Q: What does MS2 give for ordered Na0.75Li0.25H (No. 221) (remark: doubtful: the cell and its end members may not have kept one structure)?
A: The energy of mixing from LiH and NaH in the Fm-3m structure is 43.12 meV/atom.